Task: estimate the r²SCAN+rVV10 result for a Ca3SnO (110) (Pm-3m)/AlInAs2 (112) (P-4m2) [zincblende (110)] stack.
Answer: work of separation 1.06 J/m², shortest distance across 2.68 Å and interface dipole -2.34 eV

Q: What does r²SCAN give for AuCu3/InGaP2 (110)?
A: The interface energy is 0.83 J/m².

Task: estimate the r²SCAN+rVV10 result for an YSe (100) (Fm-3m)/LaP (100) (Fm-3m) stack.
Answer: shortest distance across 2.83 Å and interface dipole -0.71 eV

Task: estimate the r²SCAN with HSE06 band edges result for CrSi/AlN (000-1) (remark: this method failed its lab check).
Answer: electron barrier 3.32 eV and hole barrier 2.29 eV

Q: What does r²SCAN give for VSb2 on AlGaN2(0001)?
A: The interface energy is 1.54 J/m².

Task: estimate the r²SCAN+rVV10 with HSE06 band edges result for a LaPd3 (111) (Pm-3m) contact to SiO2 (101) (P41212) (remark: this method failed a lab check: a barrier's change between two metals on one substrate).
Answer: electron barrier 2.87 eV and hole barrier 4.68 eV

Task: estimate the r²SCAN+rVV10 result for a ThSe (100) (Fm-3m)/Ba2SnO4 (001) (I4/mmm) stack.
Answer: shortest distance across 2.20 Å and interface dipole 2.19 eV

Task: estimate the r²SCAN with HSE06 band edges result for WSi2/Si (111), with segregated H (remark: this method failed its lab check).
Answer: electron barrier 0.54 eV and hole barrier 0.58 eV

Q: What does r²SCAN with HSE06 band edges give for the ZrO2–crystalline IrZn interface, with 7 O/nm² at the interface (remark: a learned potential made the glass; doubtful)?
A: The hole barrier is 2.702 eV.

Q: What does r²SCAN+rVV10 give for an Au (111) coating on WB (110) (α-MoB structure)?
A: The work of separation is 2.70 J/m² and the spacing is 1.82 Å.

Task: estimate the r²SCAN+rVV10 with dielectric-dependent hybrid r²SCAN band edges result for F-43m ZnSe(110) on P-4m2 AlGaAs2(100) [zincblende (110)], fit 3 (remark: this method missed its lab check).
Answer: valence offset (film less substrate) -0.93 eV and conduction offset (film less substrate) -0.03 eV

Q: What does r²SCAN+rVV10 give for a PbTe (100) (Fm-3m)/CaSb2O6 (10-12) (P-31m) stack?
A: The work of separation is 0.58 J/m², the shortest distance across is 2.35 Å and the interface dipole is -0.67 eV.

Task: estimate the r²SCAN+rVV10 with HSE06 band edges result for La2SiO5 (100) (P21/c) with a RbErO2 (10-14) (R-3m) overlayer (remark: 4f levels left out).
Answer: valence offset (film less substrate) 0.56 eV and conduction offset (film less substrate) -0.59 eV

Q: What does r²SCAN give for ScNi2 on H-terminated diamond(110)?
A: The interface energy is 0.80 J/m².

Task: estimate the r²SCAN+rVV10 result for a WN (10-12) (P-6m2)/Cu2CdSnS4 (001) (I-42m) stack.
Answer: shortest distance across 2.40 Å and interface dipole -0.43 eV

Q: What does r²SCAN+rVV10 with HSE06 band edges give for InVO4 (011) (Cmcm) with an InN (10-10) (P63mc) overlayer?
A: The valence offset (film less substrate) is 3.07 eV and the conduction offset (film less substrate) is -0.90 eV.

Q: What does r²SCAN give for the Ta0.7Lu0.3O2.2/SiGe interface (remark: a learned potential made the glass; this method failed its lab check)?
A: The insulator density is 7.758 g/cm³ and the insulator's optical permittivity is 3.880.

Q: What does r²SCAN+rVV10 with HSE06 band edges give for a LaGa2 (10-12) (P6/mmm) contact to InGaP2 (100) (P-4m2) [zincblende (110)] (remark: this method failed a lab check: a barrier's change between two metals on one substrate)?
A: The electron barrier is 1.09 eV and the hole barrier is 0.69 eV.

Q: What does r²SCAN+rVV10 give for a TiAl (001) (P4/mmm)/CaCd2As2 (10-11) (P-3m1) stack (remark: this method failed a lab check: work of separation)?
A: The work of separation is 2.85 J/m².

Task: estimate the r²SCAN+rVV10 result for a BaSrTi2O6 (110) (I4mm) [perovskite (100)]/Ag2ZnSnS4 (001) (I-42m) stack.
Answer: work of separation 0.86 J/m², shortest distance across 2.53 Å and interface dipole 0.16 eV

Q: What does r²SCAN+rVV10 give for Fm-3m Fe3Al(110) on P-4m2 AlGaAs2(100) [zincblende (110)]?
A: The shortest distance across is 2.37 Å and the interface dipole is 0.65 eV.

Task: estimate the r²SCAN with HSE06 band edges result for the HfSiO4–Hf3Al interface (remark: a learned potential made the glass; doubtful).
Answer: hole barrier 4.84 eV

Q: What does r²SCAN+rVV10 give for a Mo2GaC (0001) (P63/mmc)/NbSi2 (0001) (P6222) stack?
A: The work of separation is 5.03 J/m², the shortest distance across is 2.48 Å and the contact potential is 0.53 eV.

Q: What does r²SCAN+rVV10 give for a ScGe2 (010) (Cmcm)/Ba3GeO (010) (Pnma) stack (remark: this method failed a lab check: work of separation)?
A: The work of separation is 1.26 J/m².